{"formula": "CaLa2Ni2", "sg": "Cmmm", "case": "(100) surface, 8.3 Å film", "xc": "r²SCAN+rVV10", "average DOS within approximately ±0.2 eV of the Fermi level [states/eV per atom]": 0.967}
{"formula": "HfMoZnZr", "sg": "F-43m", "case": "(110) slab, slab thickness = 4.7 Å", "xc": "optB88-vdW", "average DOS within approximately ±0.2 eV of the Fermi level [states/eV per atom]": 1.327}
{"formula": "AsSSc2", "sg": "R-3m", "case": "(11-20) slab, slab thickness = 13.1 Å", "xc": "r²SCAN", "average DOS within approximately ±0.2 eV of the Fermi level [states/eV per atom]": 0.497}
{"formula": "SrRhBi", "sg": "P21/m", "xc": "optB88-vdW", "average DOS within approximately ±0.2 eV of the Fermi level [states/eV per atom]": 0.513}
{"formula": "Ag2Cu5", "sg": "R-3m", "case": "(10-11) surface, 11.5 Å film", "xc": "r²SCAN", "average DOS within approximately ±0.2 eV of the Fermi level [states/eV per atom]": 0.294}
{"formula": "AgCuLa2", "sg": "Pmc2_1", "case": "(110) slab, slab thickness = 7.3 Å", "xc": "WC", "average DOS within approximately ±0.2 eV of the Fermi level [states/eV per atom]": 1.165}
{"formula": "AlCu3Ti2", "sg": "P6_3/mmc", "case": "(10-10) slab, slab thickness = 8.5 Å", "xc": "r²SCAN+D3(BJ)", "average DOS within approximately ±0.2 eV of the Fermi level [states/eV per atom]": 0.621, "electron spin polarization in an energy window around EF [%]": 14.95, "highest spin magnetic moment among all atomic sites [μB]": 1.224}
{"formula": "HfNiGe", "sg": "Pnma", "case": "(010) surface, 5.7 Å film", "xc": "LDA", "average DOS within approximately ±0.2 eV of the Fermi level [states/eV per atom]": 0.909}
{"formula": "Mo6NbTa2W3", "sg": "Immm", "case": "(001) slab, slab thickness = 13.4 Å", "xc": "r²SCAN", "remark": "doubtful", "average DOS within approximately ±0.2 eV of the Fermi level [states/eV per atom]": 0.566}
{"formula": "Cu5PdZn6", "sg": "Cmmm", "case": "(010) slab, slab thickness = 5.7 Å", "xc": "r²SCAN+D3(BJ)", "average DOS within approximately ±0.2 eV of the Fermi level [states/eV per atom]": 0.324}
{"formula": "CuO4Y2", "sg": "Cmce", "case": "(110) slab, slab thickness = 12.3 Å", "xc": "r²SCAN", "average DOS within approximately ±0.2 eV of the Fermi level [states/eV per atom]": 0.159}
{"formula": "Cu6La2Sr", "sg": "P6/mmm", "case": "(10-10) slab, slab thickness = 12.8 Å", "xc": "AM05", "average DOS within approximately ±0.2 eV of the Fermi level [states/eV per atom]": 0.732}
{"formula": "Ti4AlSiC2", "sg": "P-6m2", "xc": "N12", "average DOS within approximately ±0.2 eV of the Fermi level [states/eV per atom]": 0.407}
{"formula": "Al3Co4Ta", "sg": "I4/mmm", "case": "(100) slab, slab thickness = 4.1 Å", "xc": "r²SCAN", "average DOS within approximately ±0.2 eV of the Fermi level [states/eV per atom]": 0.520, "electron spin polarization in an energy window around EF [%]": -36.33, "highest spin magnetic moment among all atomic sites [μB]": 1.164}
{"formula": "NiRhF6", "sg": "P312", "xc": "GGA-PBEsol", "average DOS within approximately ±0.2 eV of the Fermi level [states/eV per atom]": 0.843, "electron spin polarization in an energy window around EF [%]": -59.76, "shear modulus (VRH average) [GPa]": 43.21, "Young's modulus (Voigt–Reuss–Hill average) [GPa]": 109.1, "elastic modulus C11 [GPa]": 116.7, "elastic modulus C12 [GPa]": 45.33}
{"formula": "NiPt5", "sg": "P-62m", "case": "(10-10) slab, slab thickness = 12.2 Å", "xc": "HISS", "average DOS within approximately ±0.2 eV of the Fermi level [states/eV per atom]": 0.375, "electron spin polarization in an energy window around EF [%]": -44.42, "highest spin magnetic moment among all atomic sites [μB]": 1.105}
{"formula": "AlBaSnZn2", "sg": "I4mm", "xc": "r²SCAN+D3(BJ)+SOC", "average DOS within approximately ±0.2 eV of the Fermi level [states/eV per atom]": 0.322}
{"formula": "C2CaCoFe", "sg": "I-4m2", "case": "(100) slab, slab thickness = 5.1 Å", "xc": "r²SCAN+rVV10", "average DOS within approximately ±0.2 eV of the Fermi level [states/eV per atom]": 0.455}
{"formula": "Ba3Ge4", "sg": "Immm", "case": "(010) slab, slab thickness = 10.0 Å", "xc": "HISS", "average DOS within approximately ±0.2 eV of the Fermi level [states/eV per atom]": 0.351}
{"formula": "BrCoSe", "sg": "Pmmn", "xc": "TASK", "average DOS within approximately ±0.2 eV of the Fermi level [states/eV per atom]": 0.217, "highest spin magnetic moment among all atomic sites [μB]": 0.134}
{"formula": "MgHf3Pt2", "sg": "Pmc21", "case": "(110) surface, 7.8 Å film", "xc": "GGA-PBEsol", "average DOS within approximately ±0.2 eV of the Fermi level [states/eV per atom]": 0.888}
{"formula": "Pd4W", "sg": "R-3m", "xc": "r²SCAN", "average DOS within approximately ±0.2 eV of the Fermi level [states/eV per atom]": 1.087}
{"formula": "AlAuTa", "sg": "P4/nmm", "case": "(100) slab, slab thickness = 8.5 Å", "xc": "HSE", "average DOS within approximately ±0.2 eV of the Fermi level [states/eV per atom]": 0.442}
{"formula": "AgInPdZn", "sg": "F-43m", "case": "(110) slab, slab thickness = 9.0 Å", "xc": "GGA-PBEsol", "average DOS within approximately ±0.2 eV of the Fermi level [states/eV per atom]": 0.345}
{"formula": "AlFeGe", "sg": "P4/nmm", "case": "(001) slab, slab thickness = 21.9 Å", "xc": "HISS", "average DOS within approximately ±0.2 eV of the Fermi level [states/eV per atom]": 0.298}
{"formula": "Co2Ni7Pt2", "sg": "C2/m", "case": "(100) slab, slab thickness = 11.4 Å", "xc": "HSE", "average DOS within approximately ±0.2 eV of the Fermi level [states/eV per atom]": 0.218, "electron spin polarization in an energy window around EF [%]": 3.80, "highest spin magnetic moment among all atomic sites [μB]": 2.320}
{"formula": "IrNb3Pt2", "sg": "P4/mmm", "xc": "GGA-PBEsol", "average DOS within approximately ±0.2 eV of the Fermi level [states/eV per atom]": 0.656, "shear modulus (VRH average) [GPa]": 128.2, "Young's modulus (Voigt–Reuss–Hill average) [GPa]": 331.1, "elastic modulus C11 [GPa]": 486.1, "elastic modulus C12 [GPa]": 115.2, "elastic modulus C13 [GPa]": 176.2}
{"formula": "Sr3Mg2Au3Sn", "sg": "Amm2", "case": "(010) surface, 20.2 Å film", "xc": "r²SCAN+SOC", "average DOS within approximately ±0.2 eV of the Fermi level [states/eV per atom]": 0.569}
{"formula": "Ge2LaPdSi", "sg": "I4mm", "case": "(100) slab, slab thickness = 11.1 Å", "xc": "r²SCAN", "average DOS within approximately ±0.2 eV of the Fermi level [states/eV per atom]": 0.388}
{"formula": "Al6NbTi", "sg": "C2/m", "xc": "WC", "average DOS within approximately ±0.2 eV of the Fermi level [states/eV per atom]": 0.337}
{"formula": "GeMgTa", "case": "(001)-cut slab, with a thickness of about 14 Å, orientation given in the ordered crystal's own axes", "xc": "GGA-PBEsol", "average DOS within approximately ±0.2 eV of the Fermi level [states/eV per atom]": 0.578}
{"formula": "Mg8Au3Bi2", "sg": "Cmmm", "case": "(010) surface, 7.3 Å film", "xc": "HSE", "average DOS within approximately ±0.2 eV of the Fermi level [states/eV per atom]": 0.399}